Calculated properties

(1,3-cyclohexadiene)(methylcyclopentadienyl)iridium adsorbed on a full inhibitor layer of (dimethylamino)trimethylsilane (bound by SiMe3(NMe2) + H* → SiC3H9* + C2H7N; 0.7 per nm²) on methylated amorphous SiO2 as a model for SiOCH, with 2.8 Si–CH3 nm⁻² and 1.4 OH nm⁻² (1.45 nm² cell, gas at 10 Pa) was studied in transition-state theory on HSE06-D3(BJ)//r2SCAN+rVV10 (remark: not checked against measurements; one patch of a glass that a learned potential made; the slab may have a lower form; with estimated vibrations), where its base-10 logarithm of the equilibrium fractional coverage of the intact adsorbate at 250 °C, without reactions equals -7.7.